Computed values

compound  symmetry  case  theory  remark  isotropic ¹⁷O hyperfine coupling a [MHz]  axial ¹⁷O hyperfine coupling b (A∥ = a + 2b) [MHz]  quadrupole coupling eQVzz/h of ¹⁷O [MHz]  net spin on the atom (in its Voronoi cell) [electrons]
quartz (silicon dioxide)  P3221  Si-site C complexed with O-site C, charge -1, spin 1/2, about C1 symmetry, nucleus: O with 2 Si at 1.58 to 1.65 Å, 2.66 Å from the atom with the most spin  DD-PBE0 on HSE06 geometries  this charge is never the stable one  -10.9  -2.47  -5.99  0.015